DFT results

We ran PBEsol with the coupling to phonons on YIrBi [F-43m] and found that its linear specific heat coefficient is 9.59 mJ/(mol K²).

When LiMgPtSb [F-43m] is calculated with PBEsol with the coupling to phonons, the linear specific heat coefficient is 1.15 mJ/(mol K²).